{"formula": "gas-phase oxidative addition Rh(EtCp) + NH3 → RhH(EtCp)(NH2)", "xc": "PBE0-D3(BJ)//ωB97X-D3(BJ)", "remark": "the same calculation in ωB97M-V missed its lab check on activation energies", "activation enthalpy ΔH‡ at 298 K for the triplet pathway from isolated reactants [kJ mol⁻¹]": 4.0}
{"formula": "gas-phase reaction SiMe2(NMe2)2 + H2O → SiMe2(NMe2)(OH) + HNMe2", "xc": "CCSD(T)//PBE0-D3(BJ)", "remark": "not checked against measurements; the barrier from the reactants' complex may be much higher", "ΔH^‡ at 298 K for one step, referenced to isolated reactants [kJ mol⁻¹]": 86.0}
{"formula": "homogeneous gas reaction MoO2I2 + H2O → MoO(OH)2I2 (addition route)", "xc": "CCSD(T)//ωB97X-D3(BJ)", "remark": "not checked against measurements; its basis overbinds saddles with such heavy atoms, so the barrier is probably too low", "ΔH‡ (298 K, singlet path, vs. separated reactants) [kJ mol⁻¹]": 83.7}
{"formula": "gas-phase reaction GaMe2Cl + H2O → GaMeCl(OH) + CH4", "xc": "ωB97M-V//PBE0-D3(BJ) in PySCF", "remark": "not checked against measurements; the barrier from the reactants' complex may be much higher", "ΔH^‡ at 298 K for one step, referenced to isolated reactants [kJ mol⁻¹]": 53.3}
{"formula": "the gas-phase reaction CH3CH2SH + Si(OH)3(Si(OH)3) → SiH(OH)3 + Si(OH)3(SCH2CH3)", "case": "second reactant: a molecular model of an oxygen vacancy, which is an Si-Si bond; surface modeled: silica", "xc": "PBE0-D3(BJ)//ωB97X-D3(BJ)", "remark": "not checked against measurements", "ΔH‡ (298 K, singlet path, vs. separated reactants) [kJ mol⁻¹]": 154.4}
{"formula": "gas-phase reaction TaCl5 + H2 → TaHCl4 + HCl", "xc": "ωB97M-V//PBE0-D3(BJ)", "remark": "not checked against measurements", "ΔH^‡ at 298 K for one step, referenced to isolated reactants [kJ mol⁻¹]": 116.1, "ΔG^‡ at 298 K, 1 bar for one step, referenced to isolated reactants [kJ mol⁻¹]": 149, "ΔG^‡ at 500 K, 1 bar for one step, referenced to isolated reactants [kJ mol⁻¹]": 172, "ΔG^‡ at 700 K, 1 bar for one step, referenced to isolated reactants [kJ mol⁻¹]": 196}
{"formula": "gas-phase reaction Al(CH3CH(CH2)CH3)2(dmap) → AlH(CH3CH(CH2)CH3)(dmap) + CH3C(CH2)CH3", "case": "dmap: 1-dimethylamino-2-propoxide", "xc": "optB88-vdW//PBE0-D3(BJ)", "remark": "the same calculation in ωB97M-V missed its lab check on main-group barriers", "transition-state enthalpy relative to reactants at 298 K, one step [kJ mol⁻¹]": 150.7}
{"formula": "gas-phase oxidative addition of N2H4 to Co(CO)3 to form Co(NH2)2(CO)3", "xc": "r²SCAN-D4//ωB97X-D3(BJ)", "remark": "the same calculation in ωB97M-V missed its lab check on activation energies", "activation enthalpy ΔH‡ at 298 K for the doublet pathway from isolated reactants [kJ mol⁻¹]": 24.2}
{"formula": "the gas-phase protolysis Ru(C2H5)Cp(CO)2 + HCl → Ru(C2H5)Cl(CO)2 + CpH", "xc": "PW6B95-D3(BJ)//ωB97X-D3(BJ) (ωB97X-V for some structures)", "remark": "the same calculation in ωB97M-V missed its lab check on activation energies; part of the path wasn't followed, so the barrier may be higher; a lower saddle may exist", "ΔH‡ (298 K, singlet path, vs. separated reactants) [kJ mol⁻¹]": 119.5}
{"formula": "protonolysis reaction SiCl4(g) + HCOOH(g) → SiCl3OCHO(g) + HCl(g)", "xc": "PBE0-D3(BJ)//ωB97X-D3(BJ)", "remark": "the same calculation in ωB97M-V missed its lab check on activation energies", "ΔH‡ (298 K, singlet path, vs. separated reactants) [kJ mol⁻¹]": 67.8}
{"formula": "gas-phase reaction BH2(OSiMe3) → BH + SiMe3(OH)", "xc": "ωB97M(2)//PBE0-D3(BJ)", "remark": "not checked against measurements; the saddle lies below the separated products", "HTS − H_reactants at 298 K, single step [kJ mol⁻¹]": 461.3}
{"formula": "ligand-exchange pathway from SiCl(CH3)3 + Si2H6 to SiH(CH3)3 + SiH3SiH2Cl in the gas phase", "xc": "r²SCAN-D4//ωB97X-D3(BJ)", "remark": "not checked against measurements", "ΔH‡ (298 K, singlet path, vs. separated reactants) [kJ mol⁻¹]": 178.0}
{"formula": "gas-phase oxidative addition of HCl to RhCl3 to form RhHCl4", "xc": "CCSD(T)//ωB97X-D3(BJ)", "remark": "the same calculation in ωB97M-V missed its lab check on activation energies; a ground state's spin is unsure; its basis overbinds saddles with such heavy atoms, so the barrier is probably too low", "activation enthalpy ΔH‡ at 298 K for the triplet pathway from isolated reactants [kJ mol⁻¹]": 98.1}
{"formula": "gas-phase reaction Hf(CH3)2Cp2 + SiH(OSiH3)3 → Hf(Si(OSiH3)3)(CH3)Cp2 + CH4", "case": "second reactant: a molecular model of a hydride; surface modeled: silica", "xc": "PW6B95-D3(BJ)//ωB97X-D3(BJ)", "remark": "not checked against measurements", "ΔH‡ (298 K, singlet path, vs. separated reactants) [kJ mol⁻¹]": 95.5}
{"formula": "gas-phase reaction Rh(EtCp)(chd) + H2 → RhH(chd) + EtCpH", "case": "chd: 1,3-cyclohexadiene", "xc": "CCSD(T)//PBE0-D3(BJ)", "remark": "not checked against measurements; the saddle lies below the separated products; oxidative addition wasn't searched", "ΔH^‡ at 298 K for one step, referenced to isolated reactants [kJ mol⁻¹]": 193.0}
{"formula": "homogeneous gas reaction SiH2I2 + SiH3 → SiH2I + SiH3I (abstraction route)", "xc": "r²SCAN-D4//ωB97X-D3(BJ)", "remark": "the same calculation in ωB97M-V missed its lab check on activation energies", "activation enthalpy ΔH‡ at 298 K for the doublet pathway from isolated reactants [kJ mol⁻¹]": 12.4}
{"formula": "gas-phase oxidative addition Ru(chd)(CO)2 + CH4 → RuH(CH3)(chd)(CO)2", "case": "chd: 1,3-cyclohexadiene", "xc": "r²SCAN-D4//ωB97X-D3(BJ)", "remark": "the same calculation in ωB97M-V missed its lab check on activation energies", "ΔH‡ (298 K, singlet path, vs. separated reactants) [kJ mol⁻¹]": 60.5}
{"formula": "gas-phase reaction SiH3(OiPr) → SiH4 + Me2CO", "xc": "CCSD(T)//PBE0-D3(BJ)", "remark": "not checked against measurements", "HTS − H_reactants at 298 K, single step [kJ mol⁻¹]": 287.0}
{"formula": "the gas-phase protolysis Ir(EtCp)(cod) + CH3OH → Ir(CH3O)(cod) + EtCpH", "case": "EtCpH: 1-ethylcyclopentadiene, cod: 1,5-cyclooctadiene", "xc": "PW6B95-D3(BJ)//ωB97X-D3(BJ)", "remark": "the same calculation in ωB97M-V missed its lab check on activation energies; the saddle lies below the separated products; part of the path wasn't followed, so the barrier may be higher", "ΔH‡ (298 K, singlet path, vs. separated reactants) [kJ mol⁻¹]": 110.0}
{"formula": "vapor-phase conversion of TiBr4 to Ti(N(CH3)2)Br3 by ligand exchange with SiH3N(CH3)2 (byproduct SiH3Br)", "xc": "PW6B95-D3(BJ)//ωB97X-D3(BJ)", "remark": "not checked against measurements", "ΔH‡ (298 K, singlet path, vs. separated reactants) [kJ mol⁻¹]": 34.0}
{"formula": "gas-phase silylation reaction InF3 + Si2H6 → In(SiH3)F2 + SiH3F", "xc": "ωB97M-V//ωB97X-D3(BJ)", "remark": "not checked against measurements", "ΔH‡ (298 K, singlet path, vs. separated reactants) [kJ mol⁻¹]": 11.1}
{"formula": "gas-phase reaction AsH3 + H2O → AsH2(OH) + H2", "xc": "ωB97M-V//PBE0-D3(BJ)", "remark": "not checked against measurements; the barrier from the reactants' complex may be much higher", "ΔH^‡ at 298 K for one step, referenced to isolated reactants [kJ mol⁻¹]": 244.7, "ΔG^‡ at 298 K, 1 bar for one step, referenced to isolated reactants [kJ mol⁻¹]": 284, "ΔG^‡ at 500 K, 1 bar for one step, referenced to isolated reactants [kJ mol⁻¹]": 311, "ΔG^‡ at 700 K, 1 bar for one step, referenced to isolated reactants [kJ mol⁻¹]": 338}
{"formula": "gas-phase reaction AsH2(SH) → AsH + H2S", "xc": "CCSD(T)//PBE0-D3(BJ)", "remark": "not checked against measurements; the products need a change of spin", "HTS − H_reactants at 298 K, single step [kJ mol⁻¹]": 198.3}
{"formula": "gas-phase reaction MnCp2 + NH3 → MnCp(NH2) + CpH", "xc": "r²SCAN-D4//PBE0-D3(BJ)", "remark": "not checked against measurements; the saddle lies below the separated products; a ground state's spin is unsure; the barrier from the reactants' complex may be much higher", "ΔH^‡ at 298 K for one step, referenced to isolated reactants [kJ mol⁻¹]": 49.8}
{"formula": "gas-phase reaction H2O + Si(OH)3(Si(OH)3) → SiH(OH)3 + Si(OH)4", "case": "second reactant: a molecular model of an oxygen vacancy, which is an Si-Si bond; surface modeled: silica", "xc": "PBE0-D3(BJ)//ωB97X-D3(BJ)", "remark": "not checked against measurements", "ΔH‡ (298 K, singlet path, vs. separated reactants) [kJ mol⁻¹]": 116.4}
{"formula": "the gas-phase reaction CH3CH2SH + cyclo[OSiH2OSiH2OSiH2OSiH2] → CH3CH2SSiH2OSiH2OSiH2OSiH2OH", "case": "second reactant: a molecular model of a siloxane ring of four Si; surface modeled: silica", "xc": "r²SCAN-D4//ωB97X-D3(BJ)", "remark": "not checked against measurements", "ΔH‡ (298 K, singlet path, vs. separated reactants) [kJ mol⁻¹]": 114.6}
{"formula": "gas-phase reaction Hf(CH3)2Cp2 + cyclo[CH2SiH2CH2SiH2] → Hf(CH2SiH2CH2SiH2CH3)(CH3)Cp2", "case": "second reactant: a molecular model of a carbosilane ring of two Si; surface modeled: a low-k organosilicate", "xc": "r²SCAN-D4//ωB97X-D3(BJ)", "remark": "not checked against measurements; another of the model's groups binds in the highest saddle, which may lie too low", "ΔH‡ (298 K, singlet path, vs. separated reactants) [kJ mol⁻¹]": 154.7}
{"formula": "gas-phase abstraction pathway from IrF6 + H to IrF5 + HF", "xc": "PW6B95-D3(BJ)//ωB97X-D3(BJ)", "remark": "the same calculation in ωB97M-V missed its lab check on activation energies; spin-contaminated; part of the path wasn't followed, so the barrier may be higher; strong spin-orbit coupling is left out", "activation enthalpy ΔH‡ at 298 K for the triplet pathway from isolated reactants [kJ mol⁻¹]": -11.5}
{"formula": "ligand-exchange pathway from MoF5 + Si2H6 to MoHF4 + SiH3SiH2F in the gas phase", "xc": "ωB97M-V//ωB97X-D3(BJ) (ωB97X-V for some structures)", "remark": "not checked against measurements", "activation enthalpy ΔH‡ at 298 K for the doublet pathway from isolated reactants [kJ mol⁻¹]": 40.0}
{"formula": "gas-phase reaction P(vinyl)3 → PH(vinyl)2 + C2H2", "xc": "CCSD(T)//PBE0-D3(BJ)", "remark": "not checked against measurements", "HTS − H_reactants at 298 K, single step [kJ mol⁻¹]": 292.0}
{"formula": "gas-phase reaction Si(CH3)3(OH) → Si(CH2)(CH3)2 + H2O", "xc": "r²SCAN-D4//PBE0-D3(BJ)", "remark": "the same calculation in ωB97M-V missed its lab check on main-group barriers; the saddle lies below the separated products", "transition-state enthalpy relative to reactants at 298 K, one step [kJ mol⁻¹]": 294.7}
{"formula": "gas-phase reaction Al(iPr)Cl2 → AlHCl2 + propene", "xc": "PBE0-D3(BJ)", "remark": "the same calculation in ωB97M-V missed its lab check", "HTS − H_reactants at 298 K, single step [kJ mol⁻¹]": 140.9, "ΔS‡ (298 K, 1 bar), one step [J/(mol K)]": -14}